{"formula": "amorphous In-Ga-Zn-O (In:Ga:Zn = 2:1:1)", "case": "In atom (bonded to 5 O; to 6 O without the defect; 2.69 Å from the defect) at an O vacancy (charge +2; the missing O was bonded to 1 In, 2 Ga and 1 Zn; nearest metals Ga at 2.1 Å, Ga at 2.3 Å, In at 2.7 Å, Ga at 3.0 Å and Zn at 3.0 Å)", "xc": "r2SCAN", "remark": "not checked against measurements; a learned potential made the glass; includes a lasting rearrangement of the glass; without the cell's charged background, about 0.2 eV higher per unit of positive charge; with the core hole its sign may differ", "initial-state In 1s core-level binding energy shift relative to the In average in the defect-free film [eV]": 0.28, "In 1s binding energy shift in the initial-state approximation, relative to the same atom without the defect [eV]": 0.09}
{"formula": "amorphous form of In2O3", "case": "In atom (bonded to 6 O; 2.92 Å from the defect) at an O vacancy holding two H (charge 0; as two H on metals; the missing O was bonded to 4 In; nearest metals In at 2.0 Å, In at 2.2 Å, In at 2.3 Å, In at 2.4 Å and In at 3.3 Å)", "xc": "r2SCAN", "remark": "not checked against measurements; a learned potential made the glass; with the core hole its sign may differ", "initial-state In 1s core-level binding energy shift relative to the In average in the defect-free film [eV]": 0.16, "In 1s binding energy shift in the initial-state approximation, relative to the same atom without the defect [eV]": 0.10}
{"formula": "amorphous In-Ga-Zn-O (In:Ga:Zn = 3:2:1)", "case": "In atom (bonded to 6 O; to 5 O without the defect; 3.88 Å from the defect) at an O vacancy (charge 0; the missing O was bonded to 2 In and 1 Ga; nearest metals In at 1.5 Å, In at 1.8 Å, Ga at 2.2 Å, In at 3.6 Å and Ga at 3.7 Å)", "xc": "r2SCAN", "remark": "not checked against measurements; a learned potential made the glass; the structure isn't a minimum in HSE06; with the core hole its sign may differ", "initial-state In 1s core-level binding energy shift relative to the In average in the defect-free film [eV]": 0.10, "In 1s binding energy shift in the initial-state approximation, relative to the same atom without the defect [eV]": 0.05}
{"formula": "amorphous InGaO_x (In/Ga = 3/1)", "case": "In atom (bonded to 6 O; to 5 O without the defect; 2.80 Å from the defect) at interstitial H (charge -1; as a hydroxyl; nearest metals Ga at 2.3 Å, In at 2.7 Å, In at 2.8 Å, In at 2.9 Å and In at 3.1 Å)", "xc": "r2SCAN", "remark": "not checked against measurements; a learned potential made the glass; metals trap two of the electrons, and in HSE06 such forms are almost never as stable as charge +1; includes a lasting rearrangement of the glass; without the cell's charged background, about 0.2 eV higher per unit of positive charge; with the core hole its sign may differ", "initial-state In 1s core-level binding energy shift relative to the In average in the defect-free film [eV]": -0.31, "In 1s binding energy shift in the initial-state approximation, relative to the same atom without the defect [eV]": -0.32}